Calculated properties

Crystal & Space group & Method & Result \\
\hline
Y4GeCSb & Cmcm, no. 63 & r2SCAN & ω_p 2.37 eV; Fermi velocity v_F (rms) 3.13 ×10⁵ m/s; bulk resistivity × electron mean free path 29.9 ×10⁻¹⁶ Ω m²; minimum plasma frequency 2.27 eV; ω_p,max 2.49 eV; best-axis ρλ 28.3 ×10⁻¹⁶ Ω m² \\
Au4Rh & I4/m, no. 87 & r2SCAN & ω_p 4.29 eV; Fermi velocity v_F (rms) 5.34 ×10⁵ m/s; bulk resistivity × electron mean free path 15.5 ×10⁻¹⁶ Ω m²; minimum plasma frequency 4.03 eV; ω_p,max 4.41 eV; best-axis ρλ 14.9 ×10⁻¹⁶ Ω m² \\
Al5Rh2La & Immm, no. 71 & r2SCAN & ω_p 4.83 eV; Fermi velocity v_F (rms) 6.29 ×10⁵ m/s; bulk resistivity × electron mean free path 14.0 ×10⁻¹⁶ Ω m²; minimum plasma frequency 3.65 eV; ω_p,max 5.45 eV; best-axis ρλ 10.9 ×10⁻¹⁶ Ω m² \\
Pd3Cu6Au & P21/m & r2SCAN & ω_p 5.78 eV; Fermi velocity v_F (rms) 7.56 ×10⁵ m/s; bulk resistivity × electron mean free path 11.9 ×10⁻¹⁶ Ω m²; minimum plasma frequency 5.54 eV; ω_p,max 6.17 eV; best-axis ρλ 11.0 ×10⁻¹⁶ Ω m² \\
CuPt9Ta2 & P4/mmm, no. 123 & r2SCAN & ω_p 2.77 eV; Fermi velocity v_F (rms) 3.14 ×10⁵ m/s; bulk resistivity × electron mean free path 23.0 ×10⁻¹⁶ Ω m²; minimum plasma frequency 2.66 eV; ω_p,max 2.83 eV; best-axis ρλ 22.4 ×10⁻¹⁶ Ω m² \\
Ag2Rb2CsCl7 & I4/mmm, no. 139 & r²SCAN+rVV10 & ω_p 2.42 eV; Fermi velocity v_F (rms) 5.87 ×10⁵ m/s; bulk resistivity × electron mean free path 50.0 ×10⁻¹⁶ Ω m²; minimum plasma frequency 0.23 eV; ω_p,max 2.96 eV; best-axis ρλ 33.4 ×10⁻¹⁶ Ω m² \\
Y2Cu2Sn3 & Cmcm & r2SCAN & ω_p 2.79 eV; Fermi velocity v_F (rms) 4.88 ×10⁵ m/s; bulk resistivity × electron mean free path 34.5 ×10⁻¹⁶ Ω m²; minimum plasma frequency 1.93 eV; ω_p,max 3.27 eV; best-axis ρλ 24.1 ×10⁻¹⁶ Ω m² \\
Al3Y5C4 & P4/mbm, no. 127 & r2SCAN & ω_p 2.23 eV; Fermi velocity v_F (rms) 3.03 ×10⁵ m/s; bulk resistivity × electron mean free path 32.5 ×10⁻¹⁶ Ω m²; minimum plasma frequency 1.93 eV; ω_p,max 2.73 eV; best-axis ρλ 23.5 ×10⁻¹⁶ Ω m² \\
CuPtMo3N & P213, no. 198 & r2SCAN & ω_p 1.57 eV; Fermi velocity v_F (rms) 2.03 ×10⁵ m/s; bulk resistivity × electron mean free path 41.8 ×10⁻¹⁶ Ω m² \\
CuCaP & P63/mmc, no. 194 & r2SCAN & ω_p 0.50 eV; Fermi velocity v_F (rms) 2.38 ×10⁵ m/s; bulk resistivity × electron mean free path 563 ×10⁻¹⁶ Ω m²; minimum plasma frequency 0.31 eV; ω_p,max 0.57 eV; best-axis ρλ 458 ×10⁻¹⁶ Ω m² \\
Al4Ag5 & C2/m, no. 12 & r2SCAN & ω_p 6.67 eV; Fermi velocity v_F (rms) 10.3 ×10⁵ m/s; bulk resistivity × electron mean free path 12.1 ×10⁻¹⁶ Ω m²; minimum plasma frequency 5.72 eV; ω_p,max 7.16 eV; best-axis ρλ 10.2 ×10⁻¹⁶ Ω m² \\
Hf2S3 & R-3 & r2SCAN & ω_p 3.23 eV; Fermi velocity v_F (rms) 4.96 ×10⁵ m/s; bulk resistivity × electron mean free path 23.8 ×10⁻¹⁶ Ω m²; minimum plasma frequency 1.62 eV; ω_p,max 3.79 eV; best-axis ρλ 17.4 ×10⁻¹⁶ Ω m² \\
Ti3WC4 & R-3m & r2SCAN & ω_p 4.37 eV; Fermi velocity v_F (rms) 5.76 ×10⁵ m/s; bulk resistivity × electron mean free path 15.5 ×10⁻¹⁶ Ω m²; minimum plasma frequency 4.36 eV; ω_p,max 4.39 eV; best-axis ρλ 15.2 ×10⁻¹⁶ Ω m² \\
PtCa6P2 & P-62m, no. 189 & r²SCAN+rVV10 & ω_p 1.69 eV; Fermi velocity v_F (rms) 2.47 ×10⁵ m/s; bulk resistivity × electron mean free path 52.0 ×10⁻¹⁶ Ω m²; minimum plasma frequency 0.85 eV; ω_p,max 2.66 eV; best-axis ρλ 24.7 ×10⁻¹⁶ Ω m² \\
ScHf2Ni9 & P4/mmm & r2SCAN & ω_p 3.19 eV; Fermi velocity v_F (rms) 3.41 ×10⁵ m/s; bulk resistivity × electron mean free path 24.5 ×10⁻¹⁶ Ω m²; minimum plasma frequency 3.10 eV; ω_p,max 3.24 eV; best-axis ρλ 24.1 ×10⁻¹⁶ Ω m² \\
Zn6AuPt5 & Cmmm, no. 65 & r2SCAN & ω_p 7.07 eV; Fermi velocity v_F (rms) 12.0 ×10⁵ m/s; bulk resistivity × electron mean free path 12.2 ×10⁻¹⁶ Ω m²; minimum plasma frequency 6.09 eV; ω_p,max 8.55 eV; best-axis ρλ 8.35 ×10⁻¹⁶ Ω m² \\
Ga4Au4Mg3 & Immm, no. 71 & r2SCAN & ω_p 5.89 eV; Fermi velocity v_F (rms) 8.79 ×10⁵ m/s; bulk resistivity × electron mean free path 13.7 ×10⁻¹⁶ Ω m²; minimum plasma frequency 5.12 eV; ω_p,max 6.29 eV; best-axis ρλ 12.6 ×10⁻¹⁶ Ω m² \\
Ga2Ba2Ge2As & C2/m, no. 12 & r2SCAN & ω_p 3.23 eV; Fermi velocity v_F (rms) 5.64 ×10⁵ m/s; bulk resistivity × electron mean free path 28.5 ×10⁻¹⁶ Ω m²; minimum plasma frequency 2.49 eV; ω_p,max 3.70 eV; best-axis ρλ 22.2 ×10⁻¹⁶ Ω m² \\
AlNi5Si2 & Pbam, no. 55 & r2SCAN & ω_p 3.88 eV; Fermi velocity v_F (rms) 3.68 ×10⁵ m/s; bulk resistivity × electron mean free path 13.3 ×10⁻¹⁶ Ω m²; minimum plasma frequency 3.50 eV; ω_p,max 4.55 eV; best-axis ρλ 11.0 ×10⁻¹⁶ Ω m² \\
NiCo2Ge & I4/mmm, no. 139 & r2SCAN & ω_p 6.10 eV; Fermi velocity v_F (rms) 4.73 ×10⁵ m/s; bulk resistivity × electron mean free path 7.72 ×10⁻¹⁶ Ω m²; minimum plasma frequency 5.99 eV; ω_p,max 6.15 eV; best-axis ρλ 6.72 ×10⁻¹⁶ Ω m² \\
Ti2FeCoSb2 & P-4m2 & r2SCAN & ω_p 1.78 eV; Fermi velocity v_F (rms) 2.51 ×10⁵ m/s; bulk resistivity × electron mean free path 42.8 ×10⁻¹⁶ Ω m²; minimum plasma frequency 0.21 eV; ω_p,max 2.17 eV; best-axis ρλ 28.7 ×10⁻¹⁶ Ω m² \\
Co5Fe2SiB2 & P4/mbm, no. 127 & r2SCAN & ω_p 2.87 eV; Fermi velocity v_F (rms) 3.39 ×10⁵ m/s; bulk resistivity × electron mean free path 24.5 ×10⁻¹⁶ Ω m²; minimum plasma frequency 2.33 eV; ω_p,max 3.72 eV; best-axis ρλ 14.8 ×10⁻¹⁶ Ω m² \\
Rh2NbMg & I4/mmm, no. 139 & r2SCAN & ω_p 4.25 eV; Fermi velocity v_F (rms) 5.44 ×10⁵ m/s; bulk resistivity × electron mean free path 15.1 ×10⁻¹⁶ Ω m²; minimum plasma frequency 2.11 eV; ω_p,max 6.74 eV; best-axis ρλ 6.12 ×10⁻¹⁶ Ω m² \\
Sc2AgAu4Al & R-3m & r2SCAN & ω_p 5.18 eV; Fermi velocity v_F (rms) 6.30 ×10⁵ m/s; bulk resistivity × electron mean free path 12.5 ×10⁻¹⁶ Ω m²; minimum plasma frequency 5.06 eV; ω_p,max 5.40 eV; best-axis ρλ 12.1 ×10⁻¹⁶ Ω m² \\
InAuSb & P3m1, no. 156 & r²SCAN+rVV10 & ω_p 8.25 eV; Fermi velocity v_F (rms) 11.2 ×10⁵ m/s; bulk resistivity × electron mean free path 8.41 ×10⁻¹⁶ Ω m²; minimum plasma frequency 7.81 eV; ω_p,max 8.46 eV; best-axis ρλ 8.09 ×10⁻¹⁶ Ω m² \\
MnPt6Al & P4/mmm & r2SCAN & ω_p 5.46 eV; Fermi velocity v_F (rms) 4.61 ×10⁵ m/s; bulk resistivity × electron mean free path 8.33 ×10⁻¹⁶ Ω m²; minimum plasma frequency 5.29 eV; ω_p,max 5.55 eV; best-axis ρλ 8.19 ×10⁻¹⁶ Ω m² \\
Hf3CPN & P-3m1 & r2SCAN & ω_p 3.36 eV; Fermi velocity v_F (rms) 4.98 ×10⁵ m/s; bulk resistivity × electron mean free path 22.5 ×10⁻¹⁶ Ω m²; minimum plasma frequency 1.68 eV; ω_p,max 3.94 eV; best-axis ρλ 16.4 ×10⁻¹⁶ Ω m² \\
Zn4Pt5Mn & P4/mmm, no. 123 & r2SCAN & ω_p 4.66 eV; Fermi velocity v_F (rms) 7.06 ×10⁵ m/s; bulk resistivity × electron mean free path 16.9 ×10⁻¹⁶ Ω m²; minimum plasma frequency 4.55 eV; ω_p,max 4.71 eV; best-axis ρλ 16.6 ×10⁻¹⁶ Ω m² \\
Sn4Ga2Ba3 & C2/m, no. 12 & r2SCAN & ω_p 2.93 eV; Fermi velocity v_F (rms) 4.67 ×10⁵ m/s; bulk resistivity × electron mean free path 28.1 ×10⁻¹⁶ Ω m²; minimum plasma frequency 2.56 eV; ω_p,max 3.14 eV; best-axis ρλ 24.9 ×10⁻¹⁶ Ω m² \\
Al2Au3CuZr2 & P3m1, no. 156 & r2SCAN & ω_p 3.23 eV; Fermi velocity v_F (rms) 3.71 ×10⁵ m/s; bulk resistivity × electron mean free path 19.4 ×10⁻¹⁶ Ω m²; minimum plasma frequency 2.44 eV; ω_p,max 3.56 eV; best-axis ρλ 18.2 ×10⁻¹⁶ Ω m² \\
Sc2ZrAg & Imm2 & r2SCAN & ω_p 2.64 eV; Fermi velocity v_F (rms) 2.97 ×10⁵ m/s; bulk resistivity × electron mean free path 22.7 ×10⁻¹⁶ Ω m²; minimum plasma frequency 1.78 eV; ω_p,max 3.33 eV; best-axis ρλ 15.2 ×10⁻¹⁶ Ω m² \\
RuNi2Ta & I4/mmm, no. 139 & r2SCAN & ω_p 3.61 eV; Fermi velocity v_F (rms) 4.07 ×10⁵ m/s; bulk resistivity × electron mean free path 17.7 ×10⁻¹⁶ Ω m²; minimum plasma frequency 3.53 eV; ω_p,max 3.76 eV; best-axis ρλ 17.1 ×10⁻¹⁶ Ω m² \\